rhombohedral Ba4AuBi2 in R-3m, #166 | r²SCAN+rVV10 | interband part of Im ε(ω) at a photon energy of 3 eV: 12 | interband part of Im ε(ω) at a photon energy of 5 eV: 8.0